Calculated properties

crystal & symmetry & case & method & remark & ΔEf [eV] \\
\hline
Cs2N3Br & P4/mbm & neutral Cs vacancy, 24-atom cell, from the pure elements & DFT (PBEsol) & - & 4.10 \\
Ba₇Sb₄O & #12 & neutral V_Sb center (8-fold site), 36-atom cell, μi = μi(pure element) & hybrid DFT (HSE06) & doubtful: it includes the strain energy of another functional's geometry & 3.80 \\
VMo₂WSe₈ & #25 & neutral Hᵢ center, 24-atom cell, μi = μi(pure element) & optB88-vdW & - & -0.10 \\
ordered ZnSe₀.₅Te₀.₅ & #156 & neutral Teᵢ center, 36-atom cell, μi = μi(pure element) & hybrid DFT (HSE06) & - & 2.34 \\
PtRh₂Fe & #123 & neutral V_Rh center, 32-atom cell, μi = μi(pure element) & SevenNet-0 (machine-learned potential) & - & 1.43 \\
PdIr₃Ca₂Ge₄ & #115 & neutral Oᵢ center, 30-atom cell, μi = μi(pure element) & DFT (PBEsol) & - & -1.94 \\
AlZn₃Zr₄ & #123 & neutral Bᵢ center, 32-atom cell, μi = μi(pure element) & PET-OMAD-S (machine-learned potential) & - & 0.26 \\
Cd2Zn3SSe4 & R3m & neutral Cd vacancy (next to 4 Se), 30-atom cell, from the pure elements & SevenNet-0 (machine-learned potential) & - & 2.26 \\
RhIrTi₄ & #123 & neutral Rh_Ir center, 24-atom cell, μi = μi(pure element) & DFT (PBEsol) & - & 0.22 \\
AlRu₂Ta₃ & #123 & neutral V_Ru center, 24-atom cell, μi = μi(pure element) & hybrid DFT (HSE06) & doubtful: it includes the strain energy of another functional's geometry & 2.91 \\
PtTeSe4 & - & neutral Se vacancy (next to 1 Pt and 2 Te) in a sheet, 36-atom cell, from the pure elements & r2SCAN+rVV10 & doubtful: it includes the strain energy of another functional's geometry & 0.47 \\
Cu7BiO12 & Im-3 & neutral Cu vacancy (6-fold site), 40-atom cell, from the pure elements & DFT (r2SCAN) & doubtful & 3.58 \\